DFT results

We ran DFT-LDA on Sn-site Ga (site 1 of 3) in Sn₅Pd (space group Fmmm) (1 in 20) and found that its DOS near EF (about ±0.4 eV) is 0.417 states/eV per atom.

When the Ti(10-11) surface (space group P6/mmm) (15.9 Å film) is calculated with r2SCAN meta-GGA, the mean distance to the closest neighbouring atom is 2.669 angstrom, the separation of the film's two opposite outermost atomic planes is 14.57 angstrom and the minimum nearest-neighbour distance is 2.625 angstrom.

We ran DFT-LDA on the Ag₄LaMg₅(101) surface (space group P4/mmm) (9.7 Å film) (remark: doubtful: it includes the strain energy of another functional's geometry) and found that its γ_surf is 1.14 J/m^2.

We ran r2SCAN meta-GGA on a neutral S-site vacancy (3-fold site) in Zr₅S₈ (space group R-3m) (26-atom cell) and found that its average outward displacement of the defect's nearest neighbors is 0.000 angstrom and its largest displacement magnitude among host-lattice atoms is 0.041 angstrom.

As measured, Ta2ZnO6 (Pbcn) has a band gap of 4.36 eV. When trirutile Ta₂ZnO₆ is calculated with DD-RSH-CAM, the theoretical width of the largest electronic gap close to EF is 5.523 eV and the theoretical E_LUMO − E_HOMO is 5.523 eV.

We ran PET-OMat-S (machine-learned potential) on NiZnAu₁₂Nb₂ (space group I4/mmm) and found that its E_form is 0.05 eV per atom.

We ran r2SCAN meta-GGA on a neutral Cu-site vacancy (site 6 of 8) in Al₃Cu₈Ru (space group P3m1) (36-atom cell, from the pure elements) and found that its defect formation energy is 0.46 eV.

We ran r2SCAN meta-GGA on Te-site P (site 5 of 6) in Cd₂MgTe₃ (space group P3m1) (1 in 18) and found that its ΔE_sub is 2.06 eV.

When Ga-site Cd in Ga₂Ag₂Ca (space group I4/mmm) (1 in 18) is calculated with r2SCAN meta-GGA, the ΔE_sub is 0.48 eV.

We ran TM on VCsAsPS₇ (space group P1) (remark: doubtful: it includes the strain energy of another functional's geometry) and found that its CsVP₂S₇–CsVAs₂S₇ mixing energy (C2 endmembers as reference) is -1.993 meV/atom.

We ran HSE06 hybrid DFT on TlHoS₂ (space group R-3m) (remark: not the ground state; doubtful) and found that its theoretical band gap is 1.93 eV.

We ran DFT-LDA on the ZnPtSrBa(11-20) surface (space group R3m) (4.4 Å film) and found that its DOS near EF (about ±0.2 eV) is 0.376 states/eV per atom.

When the neutral La self-interstitial in Ga₂Zr₂La (space group I4/mmm) (25-atom cell, from the pure elements) is calculated with MACE-MPA-0 (machine-learned potential), the defect formation energy is 1.97 eV.

When the NiCo₂B(110) surface (space group I-4) (11.8 Å film) is calculated with r2SCAN meta-GGA (remark: doubtful: the cells may differ in a second way, such as a distortion that only some of them made, so their differences needn't come from the stated change), the magnetization M is 0.86 μB per atom.

We ran r2SCAN meta-GGA on a neutral Cd vacancy in a sheet of CdI2 (36-atom cell) and found that its thickness excluding van der Waals radii is 3.488 angstrom, its average outward displacement of the defect's nearest neighbors is 0.066 angstrom and its largest displacement magnitude among host-lattice atoms is 0.081 angstrom.

We ran DFT (PBEsol) on Si-site Sb (6-fold site) in Sn₂GeSi₃N₈ (space group C2/m) (1 in 6) (remark: doubtful: the cell isn't fully relaxed) and found that its ΔE_sub is 4.18 eV.